DFT results

compound & space group & case & method & remark & result \\
\hline
MoS2 with 10% WS2, doped with 10^20.6 cm⁻³ Ta, grown at 800 °C with anion share 0.7 and 10^−2 bar of hydrogen, annealed at 500 °C & - & - & VASP (PBEsol with hybrid band edges) & hydrogen from H2 or its compound with the anion, whichever gives it the lower chemical potential & log10 p (cm^-3) 20.60; base-10 logarithm of the equilibrium solubility in cm⁻³ 20.55; supersaturation of the dopant 0.162 eV \\
AlKPH & P3m1 & (11$\bar{2}$0)-oriented surface & r2SCAN+rVV10 & - & specific surface energy 0.74 J/m² \\